[optB88-vdW//r²SCAN+rVV10] amorphous Ta2O5 with 4.7 OH per nm², reaction O-H* + MoOF4 → O-MoF4(OH)*, 1.27 nm² cell (remark: r2SCAN+rVV10 missed its lab check on barriers; a lower path may exist; a proton moves first, over the path's highest saddle; one patch of a glass that a learned potential made; the slab has a lower form): transition-state energy of a proton's move on adsorption (relative to the separated reactants) = -1.06 eV
[r²SCAN+rVV10] AlN(0001) surface terminated by NH2 on three quarters of the top Al and by NH3 on the remaining quarter, reaction N-H* + MoF6 → N-MoF5* + HF, surface cell area 1.00 nm² (remark: this method missed its lab check on barriers; a lower path may exist; a proton moves first, over the path's highest saddle; the polar slab has an unscreened field): transition-state energy of a proton's move on adsorption (relative to the separated reactants) = -0.07 eV